With HSE06 ΔSCF on r2SCAN geometries, we obtain for substitutional C on the O site next to substitutional S on the O site in monoclinic hafnia (P2₁/c, No. 14) (charge +2, on the O site with 3 Hf at 2.04 to 2.14 Å, atom: C with 1 O at 1.53 Å, 1 S at 1.84 Å and 2 Hf at 2.16 to 2.30 Å, part of the defect) (remark: such values missed their lab check) a core-level C 1s binding-energy shift (relative to interstitial C at charge +4) of -7.12 eV.

Calculations on a C atom (in C3H6O2; bonded to 3 H and C) of reacted EtCOOH (turned into C4H9O2 (with CH3 from the slab, on Si)) on a-SiO₂ terminated by OSi(CH3)3 (2.1 nm⁻²) and OH (2.1 nm⁻²) (coverage 0.69 per nm²) with PBEsol ΔSCF on r2SCAN+rVV10 geometries (remark: not checked against measurements; one small patch, and a learned potential made the glass; the surface is metastable, as it has a lower form; other products may be lower) yield a core-level C 1s binding-energy shift (relative to C bonded to 3 H and C in gaseous EtCOOH) of -1.26 eV.